First-principles data

In experiments on TiH2 (Fm-3m), the density is 3.752 g/cm³ (fcc). In experiments on TiH2 (phase not stated), the cohesive energy is 3.59 eV per atom. At the r2SCAN level, delta-TiH2 in Fm-3m shows a ρ_calc of 3.88 g/cm^3, an E_hull (compound itself excluded from the hull) of -60 meV/atom, a cohesive energy (E_coh) of 3.66 eV per atom and an electronic DOS g(E_F) of 0.50 per eV per atom. At the r2SCAN level, La₂NiH₆ in Fm3̄m shows a ρ_calc of 5.73 g/cm^3, a cohesive energy (E_coh) of 3.49 eV per atom and an electronic DOS g(E_F) of 0.091 per eV per atom. When NbSe3 (monoclinic, Pm) is measured, the density is 6.406 g/cm³. At the r2SCAN+rVV10 level, NbSe₃ in Immm shows a ρ_calc of 6.08 g/cm^3, an E_hull (compound itself excluded from the hull) of 48 meV/atom, a cohesive energy (E_coh) of 4.47 eV per atom and an electronic DOS g(E_F) of 0.28 per eV per atom. According to r2SCAN, Rb₃F₅ in P4/mmm has a ρ_calc of 3.42 g/cm^3, an E_hull (compound itself excluded from the hull) of 45 meV/atom and a cohesive energy (E_coh) of 3.03 eV per atom.